## RbKH2I4 (I422)
HSE06 results
volume: 37.9 Å³ per atom

## HfPd2Cu (P4/mmm), (110) slab, t_film = 4.7 Å
HSE06 results
calculated band gap: 0.00 eV

## VNi2Si3 (P-4m2)
r²SCAN results
density of states within about 0.4 eV of the Fermi level: 0.592 states/eV per atom
shear modulus (Hill average): 76.63 GPa
Young's modulus (Hill average): 200.9 GPa
elastic constant C11: 313.0 GPa
elastic constant C12: 75.92 GPa
elastic constant C13: 136.1 GPa

## SrCaAuAg (F-43m)
PBEsol results
density of states within about 0.2 eV of the Fermi level: 0.685 states/eV per atom
mean Fermi velocity: 6.284 10⁵ m/s
shear modulus (Hill average): 17.81 GPa
Young's modulus (Hill average): 47.08 GPa
elastic constant C11: 65.36 GPa
elastic constant C12: 33.25 GPa